## amorphous Ga2O3, O atom (bonded to 3 Ga; 3.89 Å from the defect) at interstitial H (charge +1; as a hydroxyl; nearest metals Ga at 2.4 Å, Ga at 2.5 Å, Ga at 2.5 Å, Ga at 2.6 Å and Ga at 3.0 Å)
LAK on r2SCAN geometries results
remark: such values missed their lab check; a learned potential made the glass
¹⁷O quadrupole coupling constant (C_Q): 6.81 MHz

## thermal ALD of Mo on Mo(111) using MoO2Br2 and H2O, doses: 10 Pa for 2 s then 100 Pa for 10 s, with 5 s purges
a mean-field microkinetic model on rev-vdW-DF2 (worse than guessing on published processes) results
remark: this model missed its lab check; a real surface may go on oxidising; saturation is unsure, as dense layers rebuild the surface; no growth of Mo, with solid MoO2 favoured; that may be false, as this functional puts deposition too far uphill
net Mo gain per ALD cycle at a substrate temperature of 100 °C: 0.00 atoms/nm²
net Mo gain per ALD cycle at a substrate temperature of 200 °C: 0.00 atoms/nm²
net Mo gain per ALD cycle at a substrate temperature of 300 °C: 0.00 atoms/nm²
net Mo gain per ALD cycle at a substrate temperature of 400 °C: 0.00 atoms/nm²

## iron interfacial diffusion at the coincidence-lattice interface of Cu(111) against Si3N4(0001) in its β phase, matched at 9:1 surface cells, rotated by 0°, Si3N4 strained by -0.3% and -0.3%
PBEsol results
remark: the same calculation in r2SCAN missed its lab check; an idealized interface
ΔE_seg (reference: most stable solute site in bulk Cu, negative = segregation favored): -0.45 eV

## interstitial B at the coincidence interface of tetragonal MoSi2(110) with TiN(001), one solute atom per 1.06 nm², matched at 6:12 surface cells, rotated by 1.7°, TiN strained by 2.7% and -3.8%
r²SCAN results
remark: not checked against measurements; an idealized interface, with no sites tried inside the TiN
surface segregation energy of an interstitial solute from bulk MoSi2 onto the TiN fracture surface (< 0 when bound): -0.30 eV

## As dangling bond (backed by two Ga) with added NH2 near the interface of Al2O3 on As-terminated GaAs(001), 0.7 Å into the GaAs from interface 1, the upper As-terminated (001) face of GaAs against Al2O3
HISS results
remark: one site in one model; the site was built around H, so may be tight; a lower structure may be missing; the passivant also bonds to other atoms; a nearby site is lower; a lower state of another sort isn't counted; not checked against measurements
ΔE of passivation with N2 and H2 molecular references at EF = E_midgap(GaAs), negative = exothermic: -0.97 eV
passivation energy using NH3, liberating 1/2 H2, negative when exothermic, with EF at gap centre of GaAs: 0.26 eV

## tetragonal PTO (#99), Rh_Pb
r²SCAN results
net atomic charge of Rh from Bader analysis, defect charge state 0: 0.89 e
net atomic charge of Rh from Bader analysis, defect charge state -1: 0.59 e

## WO3 in the amorphous state, reaction W-O + HCl → W-Cl + H-O of one molecule with one W-O bond, at one 1.7 Å bond picked for a low transition state, with the attacked W bonded to 5 O, and the leaving O to 1 W
rev-vdW-DF2 on r2SCAN+rVV10 geometries results
remark: barely checked against measurements; a learned potential made the glass; other bonds change too; its cells are open ones, with large voids; probably about 0.2 eV too low, to judge by coupled cluster on molecules; the search is unsure in glasses with a metal; the attacked bond doesn't fully break
transition-state energy relative to the gas-phase molecule and pristine glass: -0.11 eV
reaction barrier measured from the molecule's most stable state beside the bond: 0.22 eV

## hexagonal lanthana, Cr_La, charge -1, spin 2, about C1 symmetry, nucleus: Cr with 4 O at 2.00 to 2.11 Å, part of the defect and with the most spin
r2SCAN on HSE06 geometries results
remark: transition-metal guests' couplings missed their lab check; the orbital term is left out, and may be large; in a test radical the isotropic part was over 25% off the all-electron value
isotropic ⁵³Cr hyperfine coupling constant: -6.15 MHz
anisotropic hyperfine constant b of ⁵³Cr (A∥ = a + 2b): -3.68 MHz

## fluorinated monoclinic HfO2(001), with 7.6 bridging F per nm², surface Hf atom (bonded to 4 O and 2 F, and to F of the adsorbate; 1.0 Å below the adsorbate-free surface's top heavy atom) beside intact adsorbed SiF4, coverage 0.95 per nm²
r2SCAN+rVV10 results
remark: one of several forms of this termination; the surface is metastable, as it has a lower form; at best metastable, as a reacted form is lower
minimum bond distance r_min(Hf–O): 2.02 Å
max. Hf-O bond distance: 2.27 Å
minimum bond distance r_min(Hf–F): 2.07 Å
max. Hf-F bond distance: 2.12 Å
Hf–F(ads) bond length: 2.23 Å

## the aqueous equilibrium [Ag(C2H3O2)(H2O)2] + C2H3O2⁻ ⇌ [Ag(C2H3O2)2(H2O)]⁻ + H2O, ligand, in any protonation state: acetate
r2SCAN-D4/SMD//B3LYP-D4 with 12 explicit outer waters results
remark: the same calculation in ωB97M-V/SMD missed its lab check; the method's mean absolute error on like measurements is 2.9 log units
log₁₀ K_bind (25 °C): 0.2

## 4H-silicon carbide, Mg_Si–B_C complex, 4H polytype, charge 0, spin 1/2, on the hexagonal site of Si and the quasi-cubic site of C, about C1 symmetry, nucleus: Si with 4 C at 1.86 to 1.89 Å, 1.86 Å from the atom with the most spin, the higher in isotropic coupling's size of 2 such
r2SCAN on HSE06 geometries results
remark: this charge is never the stable one
site spin magnetisation (Voronoi-cell integration): 0.002 electrons

## bilayer of GaSe-type Ga2SSe (Se-Ga-Ga-S from the bottom) on ZrS2 in AbC CbbC stacking, sites lettered from the bottom, anions in capitals, strained to a common lattice
optB86b-vdW results
remark: not checked against measurements
dipole potential step (upper vacuum relative to lower vacuum): -50.0 mV